We ran r²SCAN+rVV10 on a surface Ru atom (bonded to 9 Ru, and to Br of the adsorbate; 1.2 Å below the adsorbate-free surface's top heavy atom; one of 4 alike) beside reacted SiBr4 (split into Br2Si (on O and Ru) and 2 × Br (on Ru)) on O(2×2)/Ru(0001) surface with hcp-site O at 1/4 ML coverage (coverage 0.99 per nm²) (remark: other products may be lower) and found that its shortest Ru–Ru bond length is 2.56 Å, its Ru-Ru bond length (max) is 2.75 Å and its Ru–Br(ads) bond length is 2.63 Å.

We ran rev-vdW-DF2 on the splitting of the cyclic adsorbate CH₂CH₂CHCHCH into adsorbed CpH and one hydrogen adatom on the silicon-terminated (111) facet of NiSi₂ (remark: not checked against measurements) and found that its energy change of the surface reaction, each species adsorbed on its own is 0.18 eV.

We ran optB88-vdW//rev-vdW-DF2 on the reaction Ir(EtCp)(chd)(g) + 3/2 HCHO(g) → Ir(s) + C6H6(g) + 7/2 C2H4(g) + 3/2 CO(g) (chd: 1,3-cyclohexadiene) (remark: this method missed its lab check, putting depositions too far uphill) and found that its ΔE_rxn (electronic) is 0.74 eV, its reaction free energy at 200 °C with each gas at 1 bar is -2.26 eV, its reaction free energy at 300 °C with each gas at 1 bar is -2.83 eV and its reaction free energy at 400 °C with each gas at 1 bar is -3.40 eV.

We ran r²SCAN-D4//ωB97X-D3(BJ) on the CHF₂⁻ + CF₂ channel of dissociative attachment to CHF₂CF₂ in the gas phase (parent molecule: 1,1,2,2-tetrafluoroethyl radical) (remark: not checked against measurements) and found that its thermochemical onset at 0 K is 2.00 eV.

When the gas-phase dissociation Hf(iPr)(OMe)3 → Hf(OMe)3 + iPr is calculated with ωB97M-V//ωB97X-D3(BJ) (remark: not checked against measurements), the BDE(0 K) is 3.00 eV.

We ran ωB97X-D3(BJ) on gaseous AlMe(acac)⁺ (singlet, cation of: (acetylacetonato)(methyl)aluminium) and found that its zero-point energy E_ZP is 4.113 eV.

We ran DD-PBE0 on HSE06 geometries on a C-on-Al substitution paired with a missing O atom in corundum (Al₂O₃) (charge 0, spin 1/2, about C1 symmetry, nucleus: Al with 5 O at 1.85 to 2.00 Å and 1 C at 2.23 Å, 2.23 Å from the atom with the most spin) (remark: this charge is never the stable one; the sign means little, as η is near 1) and found that its ²⁷Al quadrupolar coupling constant is -4.14 MHz.

When the 180° DW on (213̄0) in wurtzite-type SiC (an IDB* with a kink every 2½ cells, whose step moves those kinks, at -2% biaxial strain across the polar axis) is calculated with r²SCAN+rVV10 (remark: not checked against measurements), the domain wall energy is 595 mJ/m², the domain-wall migration barrier per unit area is 424.8 mJ/m², the depinning field for rigid motion of the whole domain wall at 0 K is 38 MV/cm and the polarization difference across the domain wall is 400.5 μC cm⁻².